Q: What does r2SCAN give for Cr4Mg2CAs [P-3m1]?
A: The N(E) within ~0.2 eV of E_F is 0.541 states/eV per atom, the near-E_F spin polarization is -16.90 % and the maximum site-projected spin moment is 3.729 μB.